Computed values

According to ωB97M-V//ωB97X-D3(BJ), the protolytic elimination of HCl from Mo(NH2)2Cl3 + NH3 to form Mo(NH2)3Cl2 in the gas phase (remark: this method missed its lab check on transition metals' reaction enthalpies) has a ΔrH(298 K) of 22.2 kJ/mol, a ΔGr at 1 bar and 100 °C of 25.0 kJ/mol, a ΔGr at 1 bar and 200 °C of 25.4 kJ/mol, a ΔGr at 1 bar and 300 °C of 25.6 kJ/mol and a ΔGr at 1 bar and 400 °C of 25.6 kJ/mol.
At the HSE level, a silicon-site vacancy next to phosphorus at the silicon position in 4H-silicon carbide (first defect on the hexagonal (h) and second on the cubic (k) Si site, net magnetic moment 2 μB when the charge is -1 and 1 μB when it is -2) shows a generalized coordinate change ΔQ, charge states -1/-2 of 0.69 amu^½ Å and a largest single-atom relaxation between charge states -1 and -2 of 0.06 Å.
At the r2SCAN+rVV10 level, the etch step (*Si)2SiI2 → the surface without it + SiI2(g) (SiI2 leaving; once the site has reacted with 1 HI) on Si(111), with one H on each top Si atom (1.15 nm² cell) (remark: not checked against measurements; the product is barely a minimum) shows a ΔEr with products still adsorbed of 2.39 eV.
According to r²SCAN, an N atom (bonded to 4 Ta at 2.02 to 2.15 Å; 2.7 Å from the defect's centre; 0.4 Å into the electrode from the electrode's outer plane) at interstitial N (1.6 Å into the amorphous HfO2 from the electrode's outer plane) in a stack of amorphous HfO2 between TaN(001) electrodes with 4.8 more O per nm² (remark: one small model of the interface; the stack has a lower, rebuilt form; includes a wider rearrangement of the stack) has a ground-state net Bader charge on the nitrogen atom of -1.65 e.
According to r²SCAN, an oxygen-site vacancy next to tungsten at the hafnium position in monoclinic hafnia (O site in a shell of 3 Hf, mean radius 2.08 Å, charge states -2 and -3 with net moments of 2 μB and 1 μB respectively) (remark: the spin is unsure; such values missed their lab check) has a reorganization energy in charge state -2, from the optimized geometry of charge state -3 of 0.72 eV, a Huang–Rhys factor on the q = -2 potential energy surface, starting from the q = -3 structure of 20, an effective phonon energy at charge -2, -2/-3 configuration coordinate of 26 meV, a reorganization energy in charge state -3, from the optimized geometry of charge state -2 of 0.69 eV, a Huang–Rhys factor on the q = -3 potential energy surface, starting from the q = -2 structure of 19 and an effective phonon energy at charge -3, -2/-3 configuration coordinate of 27 meV.
At the PBEsol on r2SCAN geometries level, Li migration by the interstitial mechanism in Ti (P63/mmc) (remark: not checked against measurements; a lower path may be missing; activation energies built on it missed their lab check) shows a migration barrier Em (∥ [001]) of 0.23 eV and an upper bound on the migration barrier for three-dimensional diffusion of 0.38 eV.
At the optB88-vdW//rev-vdW-DF2 level, the loss of one H atom from adsorbed CH2CHCCCHCHC to the Ir(100) surface, leaving CHCHCCCHCHC* and H* (remark: not checked against measurements) shows an energy of reaction with all species adsorbed separately of -0.22 eV.
At the r2SCAN on HSE06 geometries level, magnesium at the aluminum position next to hafnium at the aluminum position in aluminum nitride (AlN) (charge +1, spin 1/2, about Cs symmetry, nucleus: Al with 4 N at 1.87 to 1.91 Å, 1.91 Å from the atom with the most spin, mean of 2 alike) (remark: the isotropic part lacks core polarization) shows an a_iso(²⁷Al) of -22.5 MHz and a ²⁷Al dipolar hyperfine coupling b (A∥ = a_iso + 2b) of 0.68 MHz.
At the r²SCAN level, an O atom (bonded to 3 In; 3.67 Å from the defect) at interstitial H (charge -1; as a hydroxyl; nearest metals In at 2.4 Å, In at 2.5 Å, In at 2.7 Å, In at 2.9 Å and Ga at 3.2 Å) in amorphous mixed oxide of indium, gallium and zinc in the atomic proportions 10:1:1 (remark: such values missed their lab check; a learned potential made the glass; it may ionize in a larger cell; metals trap two of the electrons, and in HSE06 such forms are almost never as stable as charge +1; includes a lasting rearrangement of the glass) shows a NQCC C_Q for ¹⁷O of 4.01 MHz and a quadrupole asymmetry parameter η of 0.59.
At the GGA-PBEsol level, a 4-atom W cluster on bare RuAl(110) (lowest form found, unreacted with the surface) (remark: the same calculation in r2SCAN+rVV10 missed its lab check) shows a −E_form per atom of the adsorbed cluster, relative to isolated adatoms (positive = stable) of 0.26 eV, a ΔE for detaching one adatom to infinite separation on the surface of 0.60 eV, an E/atom above the bulk metal of 1.69 eV, a cohesive energy per atom of the adsorbed cluster, including its bonding to the surface, vs. free atoms (positive = bound) of 7.45 eV and a splitting energy into 2-atom + 2-atom adsorbed clusters of 0.59 eV.
At the rev-vdW-DF2//r2SCAN+rVV10 level, the etch step (*Ge)(*GeH)2Ge(NH2) + HCl(g) → (*Ge)(*GeH)GeCl(NH2) + *GeH2 (HCl breaking the Ge-Ge chain bond) on Ge(110) surface with each topmost Ge atom bonded to one H atom (computational cell spanning 1.36 nm² in the surface plane) (remark: r2SCAN+rVV10 missed its lab check on barriers; a higher saddle may lie on the way; a proton is already shared or passed in the adsorbed state) shows an intrinsic activation barrier (referenced to the adsorbed reactants) of 1.95 eV.
According to RPBE, 3-atom Mn nucleus on an Al(111) substrate (most stable configuration found, no reaction with the surface) (remark: the same calculation in r2SCAN+rVV10 missed its lab check) has a −E_form per atom of the adsorbed cluster, relative to isolated adatoms (positive = stable) of 0.47 eV and a cohesive energy per atom of the adsorbed cluster, including its bonding to the surface, vs. free atoms (positive = bound) of 2.32 eV.
According to r²SCAN, fluorine in an interstitial position next to phosphorus at the nitrogen position in gallium nitride (GaN) (charge state +1, Cs symmetry) has a bond length r(F–P) in the defect centre of 1.670 Å and a total spin magnetic moment of 0 Bohr magnetons.
According to HSE06 on r2SCAN geometries, a Zn atom (bonded to 4 O; 3.32 Å from the defect) at an O vacancy with one H 4.0 Å away (charge -1; as H on metal; the missing O was bonded to 1 In, 1 Ga and 1 Zn; the metals nearest to the vacant site are Ga at 1.4 Å, In at 1.7 Å, Zn at 2.2 Å, Zn at 3.3 Å and In at 3.5 Å) in amorphous InGaZnO4 (a-InGaZnO4) (remark: such values missed their lab check; a learned potential made the glass; metals trap two of the electrons, and in HSE06 such forms are almost never as stable as charge +1; the sign means little, as η is near 1) has a ⁶⁷Zn NMR quadrupolar coupling parameter C_Q of -16.3 MHz.
At the PBEsol on HSE06 geometries level, W on In's site with added H (charge +4; 4.5 Å into the amorphous In3GaZn2O8 from the interface; nearest its centre are O at 1.3 Å, W at 1.5 Å and H at 1.5 Å) in a stack of a-HfO2/a-In3GaZn2O8 stack (remark: atoms' shifts narrowly missed their lab check; one small model of the interface; includes a wider rearrangement of the stack) shows a defect-induced initial-state In 3d core-level shift for one atom 2.6 Å from the defect center of 0.90 eV, a defect-induced initial-state O 1s core-level shift for one atom 3.1 Å from the defect center of 1.01 eV, a defect-induced ΔEB(O 1s) (initial state, one atom 3.2 Å from the defect center, lower of 2 distinct values there) of 0.58 eV, a change in O 1s binding energy on introducing the defect (initial-state model, single atom, higher in value of 2 kinds of site 3.2 Å from the defect centre) of 1.03 eV, a defect-induced initial-state In 3d core-level shift for one atom 3.4 Å from the defect center of 0.90 eV and a defect-induced initial-state Ga 2p core-level shift for one atom 3.8 Å from the defect center of 0.74 eV.
According to r2SCAN molecular dynamics, the recoil ejection of SiH from the surface of H/Si0.5Ge0.5(100)-(2×1) at a coverage of 1 H per dimer atom (kick 50° from the outward normal at a random open azimuth to the group SiH as a whole, which has 3 Si-Ge bonds to the surface and whose Si lies 1.47 Å below the highest atom, 1.22 nm² cell at 0 K, one trajectory after a recoil of 8.626 eV) has a potential energy gained by the system at time 144.02 fs of 6.32 eV.
According to ωB97M-V//ωB97X-D3(BJ), the gas-phase protolysis Sc(Me-amd)Cp2 + CH3OH → Sc(CH3O)Cp2 + HMe-amd (HMe-amd: N,N'-dimethylacetamidine, Me-amd: N,N'-dimethylacetamidinate) (remark: this method missed its lab check on transition metals' reaction enthalpies) has a ΔrH(298 K) of 35.0 kJ/mol, a ΔGr at 1 bar and 100 °C of 26.8 kJ/mol, a ΔGr at 1 bar and 200 °C of 23.9 kJ/mol, a ΔGr at 1 bar and 300 °C of 20.9 kJ/mol and a ΔGr at 1 bar and 400 °C of 17.8 kJ/mol.
At the LC-ωPBE-D3(BJ)/SMD//B3LYP-D4 with no outer waters level, the aqueous conversion of [Cr(C4H5O6)(H2O)4]²⁺ (octahedral, quartet, ligand bound by 1 alcohol OH and 1 carboxyl O, protonated at alcohol O, carboxyl O and coordinated alcohol O) to [Cr(C4H5O6)(H2O)5]²⁺ (octahedral, quartet, ligand bound by 1 carboxyl O, protonated at alcohol O ×2 and carboxyl O) (balanced by liquid water; ligand, in any protonation state: L-tartrate) (remark: not checked against measurements) shows a standard ΔG at 25 °C of 2.1 kJ/mol.
According to RPBE on rescaled rev-vdW-DF2 geometries, boron ingress at the Al/Rh-terminated (110) face of RhAl (boron at 1.3 atoms per nm², moving from its lowest energy minimum at depths up to 2.15 Å to its lowest at depths of 2.15 to 4.3 Å) (remark: not checked against measurements) has an energy barrier for the entire pathway, neglecting zero-point vibrational energy of 2.14 eV.
According to r2SCAN+rVV10 on rev-vdW-DF2 geometries, an ordered monolayer of the sulfonic acid C4H10O3S (R-SO3H → RSO3* + ½ H2, R = butyl) on pristine Cu(100) (remark: this kind of calculation missed its lab check) has a molecular areal density of lowest energy per molecule (candidates 3.94, 4.51 and 5.26) of 4.51 molecules/nm².
According to PBEsol on HSE06 geometries, Ga on Zr's site next to La on Zr's site in monoclinic ZrO2 (P21/c) (charge -1, spin 1/2, about C1 symmetry, nucleus: Zr with 7 O at 2.07 to 2.22 Å, 2.18 Å from the atom with the most spin) (remark: this charge is never the stable one; the isotropic part lacks core polarization) has a ⁹¹Zr anisotropic hyperfine coupling constant b (A∥ = a + 2b) of 0.24 MHz.
According to r²SCAN, an O atom (neighbours Ga at 1.85 Å (which has 4 O), Ga at 1.94 Å (4 O), Ga at 2.00 Å (5 O), Zn at 2.13 Å (4 O); 3.28 Å from the defect) at an O vacancy (charge +2; the missing O was bonded to 2 Ga and 1 Zn; nearest metals Ga at 2.7 Å, Ga at 3.2 Å, Ga at 3.3 Å, Zn at 3.4 Å and Ga at 3.5 Å) in amorphous Ga-Zn oxide (Ga:Zn = 1:1) (remark: not checked against measurements; a learned potential made the glass; includes a lasting rearrangement of the glass; without the cell's charged background, about 0.2 eV higher per unit of positive charge; with the core hole its sign may differ) has an initial-state O 1s core-level shift (CLS) from the mean O binding energy in the defect-free film of 0.99 eV and an initial-state chemical shift of the O 1s XPS binding energy from the same atom's defect-free value of -0.25 eV.
At the RPBE on rescaled r2SCAN geometries level, a free-standing 0.66 nm thick (100) film of TaN (Fm-3m) (3 atomic layers, 300 K, current along [001]) (remark: not checked against measurements) shows a width-normalized ballistic conductance of 14.3 G₀/nm, a ballistic Landauer conductance per cross-sectional area G/A of 1.66 ×10¹⁵ S/m², an area-normalized ballistic conductance relative to bulk of 1.14 and a conductivity relative to bulk at the same constant relaxation time of 0.781.
According to r²SCAN, a C dangling bond (backed by three Si, a C adatom over a second-layer C) with added NH2 near the interface of SiO2 on the polar faces of 4H-SiC (0.4 Å into a-SiO2 from interface 1, SiO2/4H-SiC(0001) (Si face)) (remark: one site in one model; the passivant also bonds to other atoms; the defect moves or rebonds away from this site; this method missed its lab check) has a N-H bond length, charge state +1 of 1.023 Å, a nitrogen–hydrogen harmonic stretching wavenumber, charge state +1 of 3375 cm-1, a fundamental N-H stretch frequency (anharmonic), charge state +1 of 3200 cm-1, a harmonic N–²H stretching frequency, charge state +1 of 2466 cm-1 and an anharmonically corrected N-D stretch wavenumber for charge state +1 of 2373 cm-1.
At the r²SCAN level, an O atom (bonded to 1 In and 3 Ga; 3.03 Å from the defect) at interstitial H (charge +1; as a hydroxyl; nearest metals Ga at 2.5 Å, In at 2.9 Å, In at 2.9 Å, Ga at 3.0 Å and Ga at 3.2 Å) in non-crystalline In-Ga oxide of metal composition In:Ga = 1:2 (remark: such values missed their lab check; a learned potential made the glass; the structure isn't a minimum in HSE06) shows a NQCC C_Q for ¹⁷O of -1.62 MHz and a quadrupole asymmetry parameter η of 0.73.
At the harmonic transition-state theory on r2SCAN+rVV10//rev-vdW-DF2 level, the decomposition of surface-bound CH4 to surface-bound CH3 and H on Si-terminated NbSi2(10-12) bearing a CH3 precoverage of 7.8 per nm² (1.53 nm² of surface per periodic cell) (remark: the same calculation in rev-vdW-DF2 missed its lab check on clean surfaces' barriers; the surface itself rearranges; the layer rearranges into a higher form than its reference, and a lower one may exist; may include a further rebuilding of the surface) shows a log10(k_rev/s⁻¹) at 300 °C, per site at unit coverages of 5.9.
According to ωB97M-V/SMD//B3LYP-D4, the aqueous oxidation of the Si-Si bond of SiF-Si at a corner of a ten-atom cage cut from silicon and capped with H, as on a (111) face (a cluster model of silicon) by H2O2 with F⁻ (stepwise oxidation mechanism, with 3 additional explicit waters, etchant as a preformed complex at 1 M) (remark: this method missed its lab check) has a gas-phase electronic energy component of the Gibbs free energy of activation at 25 °C of -27.5 kJ/mol, a continuum solvation contribution to ΔG‡ at 25 °C of 54.7 kJ/mol, a ZPE part of the Gibbs barrier (25 °C) of -8.0 kJ/mol, a thermal enthalpy contribution to ΔG‡ at 25 °C of 1.3 kJ/mol and an entropic barrier −TΔS‡ at 25 °C of 51.8 kJ/mol.
At the transition-state theory on HSE06-D3(BJ)//r2SCAN+rVV10 level, the reaction F* + H* → HF(g) (recombinative desorption) at two neighbouring top atoms (Ge-F and Sn-H) on hydrogen-passivated germanium (111) surface outside the reaction site (cell cross-section 1.25 nm² parallel to the surface) (remark: r2SCAN+rVV10 missed its lab check on barriers) shows a base-10 logarithm of the barrier-crossing rate constant in s⁻¹ at 300 °C of -1.3, a base-10 logarithm of the barrier-crossing rate constant in s⁻¹ at 400 °C of 0.8 and a base-10 logarithm of the barrier-crossing rate constant in s⁻¹ at 500 °C of 2.4.
According to r2SCAN-D4//ωB97X-D3(BJ), the gas-phase dissociative ionization e⁻ + WCl5(OSiMe3) → WCl5⁺ + OSiMe3 + 2 e⁻ (remark: not checked against measurements) has a thermodynamic threshold (T = 0 K) of 12.01 eV.
At the r2SCAN+rVV10 level, one Ar atom in amorphous MgSiO3 (at one cell's bottleneck, in a ring of 3 Mg, 3 Si and 6 O atoms, centred 1.05 Å from the nearest atom of the undisturbed glass, closest contact Ar to Mg 2.29 Å) (remark: a learned potential made the glass; bonds of the glass change; a lower path may be missing) shows a hop distance over the barrier of 3.5 Å, a largest shift in position of a glass atom from before to after the hop of 1.7 Å, an energy barrier for that single jump from its higher-energy side at coarser settings of 0.36 eV and a single-hop migration barrier from the deeper site (coarser settings) of 3.01 eV.
According to LC-ωPBE-D3(BJ)/SMD//B3LYP-D4, Si-H bond oxidation by peracetic acid (CH3CO3H) together with HF in water, with the Si(SiH3)2F-H cluster representing silicon (stepwise oxidation mechanism, with 3 additional explicit waters, etchant as a preformed complex at 1 M) (remark: this method missed its lab check; in ωB97M-V/SMD it lies below a neighboring minimum, so is no barrier from that side) has a Gibbs free energy of the first transition state (Si-O bond formation and H transfer) relative to the separated reactants at 25 °C of 29.9 kJ/mol.
According to HSE, a magnesium-site vacancy next to aluminum at the magnesium position in magnesium oxide (MgO) (charge 0, spin 1/2, about Cs symmetry, nucleus: O with 5 Mg at 2.14 to 2.22 Å, with the most spin) (remark: HSE06, which gave the structure, may spread the hole too far; its structure isn't quite that of the measured centre) has a Fermi contact hyperfine coupling a_iso of ¹⁷O of -47.3 MHz, an electron–nuclear dipolar coupling constant T for ¹⁷O (A∥ = A_iso + 2T) of -116 MHz, an eQV_zz/h at the ¹⁷O nucleus of -14.6 MHz, a η of 0.00, a local spin population from Voronoi analysis of 0.783 electrons and a s-orbital spin population in the atom's PAW sphere of 0.012 electrons.